{"compound": "ordered HfGe0.5Si0.5O4", "space_group": "C2/m, monoclinic", "method": "SevenNet-0 (machine-learned potential)", "lowest optical phonon at the zone centre (negative if imaginary) [cm⁻¹]": 76.15}
{"compound": "CaZn3O4", "space_group": "P3m1", "method": "MACE-MPA-0 (machine-learned potential)", "lowest optical phonon at the zone centre (negative if imaginary) [cm⁻¹]": 50.33}
{"compound": "ordered Sr0.5Ca0.5SnO3", "space_group": "Fm-3m, cubic", "method": "PBEsol", "lowest optical phonon at the zone centre (negative if imaginary) [cm⁻¹]": -220.1}
{"compound": "3R-MoSSe", "space_group": "R3m", "system": "+3% uniaxial strain along [11-20], other dimensions held", "method": "GFN1-xTB (tight binding)", "lowest optical phonon at the zone centre (negative if imaginary) [cm⁻¹]": 161.0}
{"compound": "ordered Ba0.5Sr0.5NbO3", "space_group": "P4/mmm, tetragonal", "method": "LDA", "lowest optical phonon at the zone centre (negative if imaginary) [cm⁻¹]": 88.54}
{"compound": "ordered Sn0.25Ge0.75Te", "space_group": "R3m, rhombohedral", "method": "PET-OMat-S (machine-learned potential)", "lowest optical phonon at the zone centre (negative if imaginary) [cm⁻¹]": 46.08}
{"compound": "MnPd3B2C2", "space_group": "P-6m2, hexagonal", "method": "SevenNet-l3i5 (machine-learned potential)", "lowest optical phonon at the zone centre (negative if imaginary) [cm⁻¹]": -60.73}
{"compound": "Cu2HgSiSe4", "space_group": "I-4, tetragonal", "method": "PET-MAD-S 1.6 (machine-learned potential)", "lowest optical phonon at the zone centre (negative if imaginary) [cm⁻¹]": 37.30}